Crystal	Symmetry	Case	Functional	Remark	Result
ruthenium (Ru)	P6_3/mmc	solute Mo on the (0001) surface, unreconstructed vicinal (01-19) surface, close-packed A-type step (square microfacet), alternating A and B steps, average terrace width 10.5 Å, one Mo per 8.1 Å of step length	r2SCAN+rVV10 on rescaled PBEsol geometries	not checked against measurements	E_terrace − E_step (total energies at the most stable site of each kind, positive if the step is preferred) 0.18 eV; change in step line energy upon Mo segregation from the terrace to the step edge -22 meV/Å; base-10 logarithm of the occupation of the most favourable step site relative to the most favourable terrace site (dilute Boltzmann approximation, 25 °C) 3.0; base-10 logarithm of the occupation of the most favourable step site relative to the most favourable terrace site (dilute Boltzmann approximation, 200 °C) 1.9; base-10 logarithm of the occupation of the most favourable step site relative to the most favourable terrace site (dilute Boltzmann approximation, 400 °C) 1.3
gaseous WHF5	-	name: pentafluorohydridotungsten	binary-encounter-Bethe (BEB) theory on Hartree-Fock orbitals with an ωB97M-V threshold	not checked against measurements; Hartree-Fock's electronic state may differ from DFT's	total ionisation cross section σ_ion for 15 eV electrons 0.110 Å²; total ionisation cross section σ_ion for 20 eV electrons 0.591 Å²; total ionisation cross section σ_ion for 30 eV electrons 3.08 Å²; total ionisation cross section σ_ion for 50 eV electrons 6.02 Å²; total ionisation cross section σ_ion for 70 eV electrons 7.39 Å²; total ionisation cross section σ_ion for 100 eV electrons 8.15 Å²
Ir/Mo(110), single adatom at a close-packed step	-	-	r2SCAN+rVV10	this method missed its lab check on metal adatoms; the slab's magnetism may be an artefact	atomic adsorption energy at the ascending step edge, relative to the free atom (negative if bound) -7.765 eV
low-density non-crystalline InGaZnO4 (mass density 4.75 g/cm³)	-	O atom (bonded to 1 Ga and 2 Zn; 3.58 Å from the defect) at an O vacancy holding one H (charge -1; as H on metal; the missing O was bonded to 2 In and 1 Ga; nearest metals Ga at 1.7 Å, In at 2.6 Å, Ga at 3.2 Å, Zn at 3.3 Å and In at 3.5 Å)	r2SCAN	such values missed their lab check; a learned potential made the glass; it may ionize in a larger cell; metals trap two of the electrons, and in HSE06 such forms are almost never as stable as charge +1	¹⁷O quadrupolar coupling constant C_Q 3.94 MHz; quadrupolar asymmetry parameter ηQ 0.27
SiOF2 + F⁻ channel of DEA to gaseous SiF3O	-	-	B2GP-PLYP-D3(BJ)//ωB97X-D3(BJ)	not checked against measurements	thermodynamic energy threshold E_thr at 0 K 0.78 eV
gaseous GaH3	-	name: gallium trihydride	ωB97M-V without VV10//ωB97X-D3(BJ)	-	electric dipole moment 0.01 D
interstitial molecular O2 in amorphous indium gallium oxide (In:Ga = 1:5)	-	charge -2, as a peroxide ion, with O bonded to Ga at 2.13 Å, In at 2.16 Å, and O bonded to Ga at 1.90 Å, Ga at 1.97 Å	r2SCAN	a learned potential made the glass	d(O–O) 1.444 Å; ω_max of the defect (harmonic, host fixed) 948 cm⁻¹; average Bader effective charge of the O in question -0.71 e
gas-phase dissociative ionization e⁻ + Te(OH)(OMe) → Te(OMe)⁺ + OH + 2 e⁻	-	-	B2GP-PLYP-D3(BJ)//ωB97X-D3(BJ)	not checked against measurements	thermodynamic energy threshold E_thr at 0 K 11.05 eV
SiOCH model surface of methylated a-SiO2 (2.8 Si-CH3/nm², 1.4 OH/nm²)	-	inhibitor layer of 1,3-diisopropylimidazol-2-ylidene (bound by IiPr + H* → C9H17N2*), 1.45 nm² supercell	rev-vdW-DF2//r2SCAN+rVV10	r2SCAN+rVV10 missed its lab check on layers' densities and losses; one more molecule would fit; one patch of a glass that a learned potential made; the slab may have a lower form	saturation coverage, until sites run out or further molecules gain over 0.5 eV less than the first 0.7 molecules per nm²
gaseous SiMe2(iPr)	-	name: isopropyldimethylsilicon	binary-encounter-Bethe (BEB) theory on Hartree-Fock orbitals with an ωB97M-V threshold	not checked against measurements	maximum of the total ionization cross section σ_ion(E) for electron collisions 17.6 Å²; peak position of the electron-impact ionization cross section 70 eV
aqueous Si–N bond cleavage by HF and H3O⁺ at a SiH-NH corner site of the Si4(NH)6 cage model of silicon nitride (other corners H-terminated)	-	associative route in 1 M pre-associated etchant with 3 extra explicit solvent waters	ωB97M-V/C-PCM//B3LYP-D4	this method missed its lab check; in ωB97M-V/SMD the path only runs downhill; the change with temperature is unreliable; ωB97M-V's Si-N barriers are far below those from measured etch rates	common logarithm of the transition-state theory (TST) rate per bond per second with 1 molar pre-associated etchant at 80 °C 12.9
gaseous [In(NEtMe)]2	-	-	PBE0-D3(BJ)	-	In-N bond length (central atom to ligand) 2.355 Å; IAO net atomic charge on the central indium atom 0.34 e; Bader partial charge on the In centre 0.62 e; intramolecular distance between the two central atoms 3.631 Å
excess Ru atom in non-crystalline Ta50Si20N30	-	initially placed in the largest voids and relaxed, averaged over sites	r2SCAN	not checked against measurements; a learned potential made the glass	solution energy relative to bulk Ru -0.18 eV
dissociation of Al(CH3CH(CH3)O)I2* into Al(CH3CH(CH3)O)I* and I* on Al-terminated Al3Ti(110)	-	-	rev-vdW-DF2	-	dTS(Al-I), breaking bond 3.27 Å; ν_imag of the transition state (magnitude, slab frozen) 24 cm⁻¹; total net Bader charge of the adsorbed species in the TS geometry -1.27 e; E_ZPE(TS) − E_ZPE(IS) -0.01 eV
decomposition of the PF adsorbate to F and P adatoms on mixed Ni/Si-terminated NiSi(111)	-	-	RPBE//rev-vdW-DF2	-	ETS − EIS, with the adsorbed reactant as initial state 0.50 eV
gas-phase dissociative ionization e⁻ + TiCp(NH2)2 → Ti(NH2)2 + Cp⁺ + 2 e⁻	-	-	B2GP-PLYP-D3(BJ)//ωB97X-D3(BJ)	not checked against measurements	thermodynamic energy threshold E_thr at 0 K 12.53 eV
amorphous In-Zn oxide (In:Zn = 1:3)	-	O atom (bonded to 1 In and 3 Zn; 1.89 Å from the defect) at an O vacancy (charge +2; the missing O was bonded to 1 In and 3 Zn; nearest metals Zn at 2.0 Å, Zn at 2.3 Å, In at 2.6 Å, Zn at 2.7 Å and Zn at 3.3 Å)	r2SCAN	such values missed their lab check; a learned potential made the glass	¹⁷O quadrupolar coupling constant C_Q 2.26 MHz; quadrupolar asymmetry parameter ηQ 0.30
the gas-phase dissociation RuF2(CO)4⁻ (in loosely held pieces) → RuF(CO)4⁻ + F	-	-	ωB97M-V//ωB97X-D3(BJ)	not checked against measurements; far from the other functionals	dissociation energy D_0 3.02 eV
the gas-phase dissociative electron attachment e⁻ + SiMe3(OEt) → SiMe3⁻ + OEt	-	-	CCSD(T)//ωB97X-D3(BJ)	not checked against measurements; a structure keeps a stray imaginary mode	thermodynamic energy threshold E_thr at 0 K 4.20 eV
hydroxylated α-Al2O3(0001), with 15.3 bridging OH per nm²	-	Cl atom (bonded to Ta; accepting 2 H bonds from O; one of 5 alike) of intact adsorbed TaCl5, coverage 0.73 per nm²	PBEsol ΔSCF on r2SCAN+rVV10 geometries	its lab check passed, but had no case like this; a bond of the surface opens	Cl 2p3/2 BE (vs. E_vac of the adsorbate-free surface, one-point calibration to experiment) 203.26 eV
gas-phase reaction GaMe2(NEt2) → GaMe2(NHEt) + C2H4	-	-	ωB97M(2)//PBE0-D3(BJ)	not checked against measurements	298 K reaction enthalpy 76.2 kJ mol⁻¹
bixbyite scandium oxide	-	F–H defect pair (F(O)–H(i)), in the q = 0 charge state	r2SCAN	such values missed their lab check	O 1s binding energy shift relative to defect-free bulk in the initial-state approximation (single atom 1.7 Å from the defect centre) -0.10 eV; O 1s binding energy shift relative to defect-free bulk in the initial-state approximation (single atom 2.1 Å from the defect centre) -0.01 eV; O 1s binding energy shift relative to defect-free bulk in the initial-state approximation (single atom 2.6 Å from the defect centre) -0.08 eV; O 1s binding energy shift relative to defect-free bulk in the initial-state approximation (single atom 4.0 Å from the defect centre) -0.06 eV; O 1s binding energy shift relative to defect-free bulk in the initial-state approximation (single atom 4.1 Å from the defect centre) -0.07 eV; O 1s binding energy shift from the defect-free crystal in the initial-state approximation, for one atom 4.2 Å from the defect centre (lower value of 2 site types at this distance) -0.18 eV
free-standing (101) slab of tetragonal (P42/nmc) Hf0.5Zr0.5O2 with 6 cation layers	-	indexed on a 3.6 × 3.6 × 5.2 Å cell, Hf and Zr in alternate planes, bare, doped with 2 La for Hf and 1 O vacancy per 45 Å² cell, dopants in the second cation layer	LDA on r2SCAN+rVV10 geometries	not checked against measurements; the doped film is only metastable	La dissolution energy from hexagonal-phase La2O3, with monoclinic HfO2 as by-product -0.528 eV per La; change in vacuum-level discontinuity on dopant incorporation (surface near the dopants minus remote surface) -1.21 eV
amorphous In-Ga oxide (In:Ga = 2:1)	-	O atom (bonded to 2 In and 2 Ga; 3.85 Å from the defect) at interstitial H (charge -1; as H on metal; nearest metals In at 1.8 Å, In at 2.2 Å, Ga at 2.3 Å, In at 2.6 Å and Ga at 3.5 Å)	LAK on r2SCAN geometries	such values missed their lab check; a learned potential made the glass; usually not the lowest form at this charge	¹⁷O quadrupolar coupling constant C_Q -3.10 MHz
gaseous BMe(PH3)	-	name: methyl(phosphine)boron	r2SCAN-D4//ωB97X-D3(BJ)	a ground state's spin is unsure	triplet-to-singlet electronic energy change 0.38 eV
a-InGaZnO (In:Ga:Zn = 5:1:6)	-	Zn atom (bonded to 5 O at 1.96 to 2.40 Å), defect-free, melt-quenched sample 1	HSE06 on r2SCAN geometries	such values missed their lab check; a learned potential made the glass	⁶⁷Zn C_Q -17.4 MHz
H-covered 4H-SiC(000-1) with bilayer steps, apart from the reacting sites	-	reaction CH3* → CH2* + H* (decomposition of an adsorbed fragment; the group's H moves to a surface Si atom that is two bonds from its site) at two neighbouring atoms of a step's edge (Si-CH3 and bare Si), 2.62 nm² surface cell	ωB97M-V//r2SCAN+rVV10	not checked against measurements	energy of the products relative to the reactants 0.40 eV
bond scission in adsorbed CH2NH2 yielding CHNH2* + H* on the Si/Ti-terminated (131) plane of the C54 polymorph of TiSi2 (Miller indices for a < b < c)	-	-	harmonic transition-state theory on optB88-vdW//rev-vdW-DF2	the same calculation in rev-vdW-DF2 missed its lab check on barriers	log10 kf(200 °C) in s⁻¹ 4.5; log10 kf(300 °C) in s⁻¹ 6.0; log10 kf(400 °C) in s⁻¹ 7.0; log10 of the reverse rate constant in s⁻¹ at 300 °C, per site at unit coverages 6.2
Ruddlesden-Popper phase Sr4Ti3O10	-	(001) film at -0.5% biaxial strain, space group Cmce	r2SCAN+rVV10	not checked against measurements	effective coordination number (ECoN) of Ti 6; largest deviation of Ti from its ideal lattice site 0.05 Å; largest deviation of O from its ideal lattice site 0.13 Å
amorphous C96H54 (a-C:H, [H] = 36 at.%)	-	one NO molecule, lowest-energy solute site in one amorphous cell, centred 2.64 Å from the nearest atom of the solute-free host, minimum solute–host separation r(N–H) = 2.37 Å	PBE0-D3(BJ) on r2SCAN+rVV10 geometries	not checked against measurements; the glass is a bond-switching model; the search can miss sites where the gas takes an electron or reacts	dissolution energy (referenced to the free gas, negative if favorable) -0.26 eV
clean W(110) surface	-	dicarbonyl(methylcyclopentadienyl)(nitrosyl)molybdenum adsorbed, 1.13 nm² supercell	RPBE//r2SCAN+rVV10	not checked against measurements; the adsorbed molecule has a nearly broken bond	adsorption energy of the intact molecule, negative when bound -3.54 eV
the gas-phase dissociation HfF4(py) → HfF3(py) + F	-	py: pyridine	PBE0-D3(BJ)//ωB97X-D3(BJ)	not checked against measurements	bond dissociation energy at 0 K 6.34 eV